Simulation summary

PET-OMat-S (machine-learned potential) predicts that NiSb₂O₆ (nickel(II) antimonate) [P4₂/mnm] has a cell volume per atom of 11.6 Å³ per atom.
r²SCAN gives Pd4 Pt4 Zn3 [Cm] a cell volume per atom of 14.7 Å³ per atom.
r²SCAN gives TaPd5Zn4 [P4/mmm] a cell volume per atom of 14.4 Å³ per atom.
PET-MAD-S 1.6+D3(BJ) (machine-learned potential) predicts that Hf1 S1 Se1 [C2/m] has a cell volume per atom of 23.9 Å³ per atom.
r²SCAN gives K1 Se4 Sn2 [Cm] a cell volume per atom of 33.6 Å³ per atom.
rVV10 predicts that N₂S₃Cl₂ (chlorothiodithiazyl chloride) [P2₁] has a cell volume per atom of 21.2 Å³ per atom.
r²SCAN+D3(BJ) predicts that CaV₂O₆ (calcium metavanadate) [C2/c] has a cell volume per atom of 15.6 Å³ per atom.
r²SCAN predicts that Mo2RhCo [Pmmm] has a cell volume per atom of 13.6 Å³ per atom.